Simulation summary

| Formula | Space group | System | Functional | Strain energy (at 1.4% shear strain) [meV/atom] | Strain energy (at 3.5% shear strain) [meV/atom] | Strain energy (at 7% shear strain) [meV/atom] | Strain energy (at 10.5% shear strain) [meV/atom] | Strain energy (at 14% shear strain) [meV/atom] | Strain energy (at 17.5% shear strain) [meV/atom] |
|---|---|---|---|---|---|---|---|---|---|
| TiSi2 | P6222 | C40 structure, in shear on (11-21) along [-12-1-3], other stresses relaxed | r²SCAN | 1.1 | 6.6 | 25.8 | 56.0 | 94.2 | 136.8 |